Task: estimate the scalar-relativistic ωB97M-V result for the Ti–Se pair (neutral atoms, isolated) (lowest potential curve found, separated-atom asymptote set to zero) (remark: not checked against measurements).
Answer: interaction energy ΔE_int at 2 Å -3.092 eV

Q: What does scalar-relativistic r2SCAN give for an isolated pair of neutral Al and Ar atoms (lowest electronic state found, relative to the separate atoms) (remark: not checked against measurements)?
A: The interaction energy ΔE_int at 0.125 Å is 11706.8 eV, the interaction energy ΔE_int at 0.15 Å is 8557.4 eV, the interaction energy ΔE_int at 0.2 Å is 4955.9 eV, the interaction energy ΔE_int at 0.25 Å is 3116.3 eV, the interaction energy ΔE_int at 0.3 Å is 2107.6 eV and the interaction energy ΔE_int at 0.35 Å is 1519.7 eV.

Q: What does scalar-relativistic Hartree-Fock give for the Ca–Cd pair (neutral atoms, isolated) (lowest potential curve found, separated-atom asymptote set to zero) (remark: not checked against measurements)?
A: The interaction energy ΔE_int at 1.2 Å is 67.47 eV, the interaction energy ΔE_int at 1.3 Å is 47.49 eV, the interaction energy ΔE_int at 1.4 Å is 33.92 eV, the interaction energy ΔE_int at 1.5 Å is 24.64 eV, the interaction energy ΔE_int at 1.6 Å is 18.15 eV and the interaction energy ΔE_int at 1.8 Å is 10.26 eV.

Q: What does scalar-relativistic MP2 give for the Ar–Pt pair (neutral atoms, isolated) (lowest potential curve found, separated-atom asymptote set to zero) (remark: not checked against measurements; lacks spin-orbit coupling, which matters here)?
A: The interaction energy ΔE_int at 1.6 Å is 7.978 eV, the interaction energy ΔE_int at 1.8 Å is 2.340 eV, the interaction energy ΔE_int at 2 Å is 0.362 eV, the interaction energy ΔE_int at 2.2 Å is -0.152 eV, the interaction energy ΔE_int at 2.4 Å is -0.157 eV and the interaction energy ΔE_int at 2.6 Å is -0.043 eV.

Q: What does scalar-relativistic ωB97M-V give for the Rh–Pd pair (neutral atoms, isolated) (lowest potential curve found, separated-atom asymptote set to zero) (remark: not checked against measurements)?
A: The interaction energy ΔE_int at 0.35 Å is 8241.7 eV, the interaction energy ΔE_int at 0.4 Å is 5642.8 eV, the interaction energy ΔE_int at 0.45 Å is 4021.4 eV, the interaction energy ΔE_int at 0.5 Å is 2964.5 eV, the interaction energy ΔE_int at 0.6 Å is 1691.6 eV and the interaction energy ΔE_int at 0.7 Å is 976.0 eV.

Q: What does scalar-relativistic Hartree-Fock give for the Ne–Sb pair (neutral atoms, isolated) (lowest potential curve found, separated-atom asymptote set to zero) (remark: not checked against measurements)?
A: The interaction energy ΔE_int at 1.1 Å is 57.90 eV, the interaction energy ΔE_int at 1.2 Å is 36.89 eV, the interaction energy ΔE_int at 1.3 Å is 24.04 eV, the interaction energy ΔE_int at 1.4 Å is 16.12 eV, the interaction energy ΔE_int at 1.5 Å is 11.19 eV and the interaction energy ΔE_int at 1.6 Å is 8.077 eV.

Task: estimate the scalar-relativistic MP2 result for the Mo–Ba pair (neutral atoms, isolated) (lowest potential curve found, separated-atom asymptote set to zero) (remark: not checked against measurements).
Answer: interaction energy ΔE_int at 0.8 Å 651.2 eV, interaction energy ΔE_int at 0.9 Å 415.1 eV, interaction energy ΔE_int at 1 Å 271.5 eV, interaction energy ΔE_int at 1.1 Å 177.1 eV, interaction energy ΔE_int at 1.2 Å 117.4 eV and interaction energy ΔE_int at 1.3 Å 77.05 eV

Task: estimate the scalar-relativistic ωB97M-V result for the F–Bi pair (neutral atoms, isolated) (lowest potential curve found, separated-atom asymptote set to zero) (remark: not checked against measurements; lacks spin-orbit coupling, which matters here).
Answer: interaction energy ΔE_int at 1.5 Å 3.400 eV, interaction energy ΔE_int at 1.6 Å -0.080 eV and interaction energy ΔE_int at 1.8 Å -3.246 eV

Task: estimate the scalar-relativistic Hartree-Fock result for the Se–Cs pair (neutral atoms, isolated) (lowest potential curve found, separated-atom asymptote set to zero) (remark: not checked against measurements).
Answer: interaction energy ΔE_int at 0.3 Å 10878.9 eV, interaction energy ΔE_int at 0.35 Å 7418.7 eV, interaction energy ΔE_int at 0.4 Å 5137.3 eV, interaction energy ΔE_int at 0.45 Å 3631.8 eV, interaction energy ΔE_int at 0.5 Å 2659.6 eV and interaction energy ΔE_int at 0.6 Å 1533.9 eV

Task: estimate the scalar-relativistic CCSD(T) result for the K–Mn pair (neutral atoms, isolated) (lowest potential curve found, separated-atom asymptote set to zero) (remark: not checked against measurements).
Answer: interaction energy ΔE_int at 1.1 Å 49.37 eV, interaction energy ΔE_int at 1.2 Å 33.50 eV, interaction energy ΔE_int at 1.3 Å 23.04 eV, interaction energy ΔE_int at 1.4 Å 16.19 eV, interaction energy ΔE_int at 1.5 Å 11.67 eV and interaction energy ΔE_int at 1.6 Å 8.612 eV

Task: estimate the scalar-relativistic PBE0 result for the Pd–Hg pair (neutral atoms, isolated) (lowest potential curve found, separated-atom asymptote set to zero) (remark: not checked against measurements).
Answer: interaction energy ΔE_int at 0.9 Å 467.5 eV, interaction energy ΔE_int at 1 Å 297.1 eV, interaction energy ΔE_int at 1.1 Å 192.4 eV, interaction energy ΔE_int at 1.2 Å 126.2 eV, interaction energy ΔE_int at 1.3 Å 82.86 eV and interaction energy ΔE_int at 1.4 Å 54.26 eV

Task: estimate the scalar-relativistic CCSD(T) result for the K–Ag pair (neutral atoms, isolated) (lowest potential curve found, separated-atom asymptote set to zero) (remark: not checked against measurements).
Answer: interaction energy ΔE_int at 2.2 Å -0.109 eV and interaction energy ΔE_int at 2.4 Å -0.935 eV

Task: estimate the scalar-relativistic PBE0 result for an isolated pair of neutral Mn and Ru atoms (lowest electronic state found, relative to the separate atoms) (remark: not checked against measurements).
Answer: interaction energy ΔE_int at 0.6 Å 984.9 eV, interaction energy ΔE_int at 0.7 Å 532.1 eV, interaction energy ΔE_int at 0.8 Å 296.7 eV, interaction energy ΔE_int at 0.9 Å 171.5 eV, interaction energy ΔE_int at 1 Å 100.8 eV and interaction energy ΔE_int at 1.1 Å 59.18 eV

Task: estimate the scalar-relativistic PBE0 result for the H–Sn pair (neutral atoms, isolated) (lowest potential curve found, separated-atom asymptote set to zero) (remark: not checked against measurements).
Answer: interaction energy ΔE_int at 0.6 Å 67.34 eV, interaction energy ΔE_int at 0.7 Å 41.16 eV, interaction energy ΔE_int at 0.8 Å 25.74 eV, interaction energy ΔE_int at 0.9 Å 15.70 eV, interaction energy ΔE_int at 1 Å 9.089 eV and interaction energy ΔE_int at 1.1 Å 4.704 eV

Task: estimate the scalar-relativistic CCSD(T) result for the Li–Ni pair (neutral atoms, isolated) (lowest potential curve found, separated-atom asymptote set to zero) (remark: not checked against measurements).
Answer: interaction energy ΔE_int at 1.8 Å -1.296 eV

Task: estimate the scalar-relativistic LDA result for the Ga–I pair (neutral atoms, isolated) (lowest potential curve found, separated-atom asymptote set to zero) (remark: not checked against measurements).
Answer: interaction energy ΔE_int at 2.2 Å -3.665 eV

Task: estimate the scalar-relativistic r2SCAN result for the He–Ru pair (neutral atoms, isolated) (lowest potential curve found, separated-atom asymptote set to zero) (remark: not checked against measurements).
Answer: interaction energy ΔE_int at 1.3 Å 3.643 eV, interaction energy ΔE_int at 1.4 Å 2.394 eV, interaction energy ΔE_int at 1.5 Å 1.707 eV, interaction energy ΔE_int at 1.6 Å 1.354 eV, interaction energy ΔE_int at 1.8 Å 0.781 eV and interaction energy ΔE_int at 2 Å 0.453 eV

Q: What does scalar-relativistic ωB97M-V give for the Sc–Zr pair (neutral atoms, isolated) (lowest potential curve found, separated-atom asymptote set to zero) (remark: not checked against measurements)?
A: The interaction energy ΔE_int at 2 Å is -0.204 eV and the interaction energy ΔE_int at 2.2 Å is -0.642 eV.

Q: What does scalar-relativistic CCSD(T) give for an isolated pair of neutral Cr and Hf atoms (lowest electronic state found, relative to the separate atoms) (remark: not checked against measurements; lacks spin-orbit coupling, which matters here)?
A: The interaction energy ΔE_int at 1 Å is 119.4 eV, the interaction energy ΔE_int at 1.1 Å is 70.76 eV, the interaction energy ΔE_int at 1.2 Å is 41.48 eV, the interaction energy ΔE_int at 1.3 Å is 23.83 eV, the interaction energy ΔE_int at 1.4 Å is 13.27 eV and the interaction energy ΔE_int at 2 Å is -0.658 eV.

Q: What does scalar-relativistic CCSD(T) give for the Cd–Sb pair (neutral atoms, isolated) (lowest potential curve found, separated-atom asymptote set to zero) (remark: not checked against measurements)?
A: The interaction energy ΔE_int at 1.5 Å is 32.60 eV, the interaction energy ΔE_int at 1.6 Å is 21.53 eV, the interaction energy ΔE_int at 1.8 Å is 9.425 eV, the interaction energy ΔE_int at 2 Å is 4.046 eV, the interaction energy ΔE_int at 2.2 Å is 1.701 eV and the interaction energy ΔE_int at 2.4 Å is 0.782 eV.

Task: estimate the scalar-relativistic CCSD(T) result for the Nb–Cd pair (neutral atoms, isolated) (lowest potential curve found, separated-atom asymptote set to zero) (remark: not checked against measurements).
Answer: interaction energy ΔE_int at 0.45 Å 3879.2 eV, interaction energy ΔE_int at 0.5 Å 2849.2 eV, interaction energy ΔE_int at 0.6 Å 1640.1 eV, interaction energy ΔE_int at 0.7 Å 972.1 eV, interaction energy ΔE_int at 0.8 Å 572.8 eV and interaction energy ΔE_int at 0.9 Å 346.0 eV

Q: What does scalar-relativistic Hartree-Fock give for an isolated pair of neutral Be and K atoms (lowest electronic state found, relative to the separate atoms) (remark: not checked against measurements)?
A: The interaction energy ΔE_int at 0.3 Å is 839.2 eV, the interaction energy ΔE_int at 0.35 Å is 587.6 eV, the interaction energy ΔE_int at 0.4 Å is 423.9 eV, the interaction energy ΔE_int at 0.45 Å is 315.4 eV, the interaction energy ΔE_int at 0.5 Å is 242.1 eV and the interaction energy ΔE_int at 0.6 Å is 154.6 eV.

Task: estimate the scalar-relativistic ωB97M-V result for the S–W pair (neutral atoms, isolated) (lowest potential curve found, separated-atom asymptote set to zero) (remark: not checked against measurements; lacks spin-orbit coupling, which matters here).
Answer: interaction energy ΔE_int at 1.5 Å 8.191 eV, interaction energy ΔE_int at 1.6 Å 2.562 eV, interaction energy ΔE_int at 1.8 Å -3.113 eV and interaction energy ΔE_int at 2 Å -4.681 eV

Q: What does scalar-relativistic r2SCAN give for the Cu–Mo pair (neutral atoms, isolated) (lowest potential curve found, separated-atom asymptote set to zero) (remark: not checked against measurements)?
A: The interaction energy ΔE_int at 1.3 Å is 29.32 eV, the interaction energy ΔE_int at 1.4 Å is 18.28 eV, the interaction energy ΔE_int at 1.5 Å is 11.16 eV, the interaction energy ΔE_int at 1.6 Å is 6.549 eV, the interaction energy ΔE_int at 1.8 Å is 1.558 eV and the interaction energy ΔE_int at 2 Å is -0.567 eV.